Crystal & System & Theory & Maximum magnitude of an atomic moment opposed to the main moment, PAW-sphere integrated [Bohr magnetons] & max. local moment magnitude (PAW sphere) [Bohr magnetons] \\
\hline
one chlorine atom on suspended monolayer 1H-MoS2 with a single top-side sulfur vacancy & arriving from the lower side, at its landing site & r²SCAN+rVV10 & 0.15 & 0.53 \\